Computed values

[HSE06] (100)-oriented tetragonal Br2Li4O surface (I4/mmm), 9.7 Å film: IP = 6.6 eV
[PET-OMat-S (machine-learned potential)] hexagonal PtSi3Y2 (P6/mmm), Cu(Pt), 1 in 4: substitution energy E_sub = 1.7 eV